First-principles data

According to HSE06 (partly with r²SCAN force constants) + T-matrix and Boltzmann transport, Ti substituting for Ga in α-Ga₂O₃ (defects of charge +1 at 1 × 10²⁰ cm⁻³, no scattering by free electrons or holes) (remark: the same calculation in r2SCAN missed its lab check on dopants that give free carriers; the defect's scattering is probably a little low) has a mean phonon-defect scattering rate (1.5 THz) of 0.26 ns⁻¹, a mean phonon-defect scattering rate (2 THz) of 1.1 ns⁻¹, a mean phonon-defect scattering rate (3 THz) of 9.8 ns⁻¹, a mean phonon-defect scattering rate (4 THz) of 32 ns⁻¹, a mean phonon-defect scattering rate (6 THz) of 28 ns⁻¹ and a mean phonon-defect scattering rate (8 THz) of 72 ns⁻¹.
According to HSE06 (partly with r²SCAN force constants) + T-matrix and Boltzmann transport, Zr substituting for Si in 4H-SiC (1×10²⁰ cm⁻³ neutral defects on silicon k sites in 4H) (remark: the same calculation in r2SCAN missed its lab check; from a small supercell, whose images affect the defect strongly) has a mean phonon-defect scattering rate (2 THz) of 1.1 ns⁻¹, a mean phonon-defect scattering rate (3 THz) of 13 ns⁻¹, a mean phonon-defect scattering rate (4 THz) of 320 ns⁻¹, a mean phonon-defect scattering rate (6 THz) of 130 ns⁻¹, a mean phonon-defect scattering rate (8 THz) of 87 ns⁻¹ and a mean phonon-defect scattering rate (12 THz) of 71 ns⁻¹.